Simulation summary

formula & space group & expt. & method & formation energy [eV/atom] \\
\hline
dibasic lead sulfate & Cmcm, #63 & Pb3O2(SO4) (P21/m): formation enthalpy -1373.1 kJ/mol (298 K) & r2SCAN+rVV10 & -1.46 \\
SrMoSiN₄ & I4̄, #82 & - & GGA-PBE & -0.80 \\
SrNi₂P₄ & Fddd, #70 & - & r2SCAN meta-GGA & -0.73 \\
LuFe₂O₄ & P1, #1 & - & r2SCAN+U & -2.40 \\
C₆N₄S₆ & P1̄, #2 & - & r2SCAN+D4 & 0.33 \\
TaMn4Co10Ge5 & R-3m & - & r2SCAN meta-GGA & -0.27 \\
magnesium orthotitanate & P4₁22, #91 & Mg2TiO4 (Fd-3m): formation enthalpy -2164 kJ/mol (298 K) & PBE0 & -3.03 \\
CoRh & P4/mmm, #123 & - & r2SCAN meta-GGA & 0.02 \\
V₃NiSb₄ & Pma2, #28 & - & r2SCAN meta-GGA & -0.24 \\
AgAlCl₅ & C2/m, #12 & - & r2SCAN+rVV10 & -1.26 \\
Be₂(BO₃)Br & R32, #155 & - & GGA-PBE & -2.31 \\
GdAu₂ & Imma, #74 & - & r2SCAN meta-GGA & -0.80 \\
LiCuFe₂S₄ & P1̄, #2 & - & r2SCAN meta-GGA & -0.70 \\
HfAsTe & Immm, #71 & - & r2SCAN meta-GGA & -0.90 \\
rhodium silicide & Pm3̄m, #221 & RhSi (P213): formation enthalpy -0.63312 eV/atom & r2SCAN meta-GGA & -0.51 \\
AuCd & P3̄, #147 & AuCd (phase not stated): formation enthalpy -9.28 kcal/mol (298.15 K) & r2SCAN meta-GGA & -0.21 \\
Nb₅FeB₂ & I4/mcm, #140 & - & r2SCAN meta-GGA & -0.35 \\
Fe2O3 & P-3m1 & Fe2O3 (R-3c): formation enthalpy -825.5 kJ/mol (298 K) & r2SCAN+U & -1.64 \\
LiNi₂B & R3̄m, #166 & - & r2SCAN meta-GGA & -0.21 \\
FeCrO₃ & R3̄, #148 & - & r2SCAN meta-GGA & -2.04 \\
Cs₂TeS₂ & Cmc2₁, #36 & - & GGA-PBE & -0.85 \\
ScHfTaO₆ & Cc, #9 & - & GGA-PBE & -3.27 \\
LaNi₃Si₃ & Pm3̄n, #223 & - & r2SCAN meta-GGA & -0.42 \\
AgCo3CrSe5 & Cm & - & r2SCAN meta-GGA & -0.39 \\
K₃TeO₃F₃ & R3, #146 & - & r2SCAN+rVV10 & -2.19 \\
AgMnF6 & P-1 & - & GGA-PBE & -1.89 \\
ordered Cs₀.₇₅Rb₀.₂₅Pb & Cmcm, #63 & - & r2SCAN meta-GGA & -0.35 \\
LuSeCl & P21/m & - & r2SCAN meta-GGA & -2.25 \\
LiZrSe2 & P-3m1 & - & r2SCAN+rVV10 & -1.56 \\
Na₃LaO₂(O₂) & P6₃/mmc, #194 & - & r2SCAN meta-GGA & -1.98 \\
SrLa₂Al₂O₇ & I4mm, #107 & - & r2SCAN meta-GGA & -3.53 \\
potassium hexaiodotechnetate(IV) & Fm3̄m, #225 & - & r2SCAN+rVV10 & -0.88 \\